DFT results

## Ag$_2$CoAl$_3$ (space group P4/mmm, no. 123)
GGA-PBEsol results
elastic stiffness coefficient c$_{13}$: 112.4 GPa
elastic stiffness coefficient c$_{33}$: 141.0 GPa
elastic stiffness coefficient c$_{44}$: 69.61 GPa
max. atomic spin moment m$_s$: 0.591 μ_B
Voigt-Reuss-Hill Poisson ratio ν$_{VRH}$: 0.323
longitudinal sound velocity v$_l$ (polycrystalline): 5.383 km/s

## Ba$_3$O$_2$Se (space group P$\bar{3}$m1, no. 164)
GGA-PBEsol results
elastic stiffness coefficient c$_{13}$: 42.48 GPa
elastic stiffness coefficient c$_{33}$: 94.86 GPa
elastic stiffness coefficient c$_{44}$: 36.46 GPa
Voigt-Reuss-Hill Poisson ratio ν$_{VRH}$: 0.298
longitudinal sound velocity v$_l$ (polycrystalline): 4.079 km/s
polycrystalline transverse sound velocity: 2.190 km/s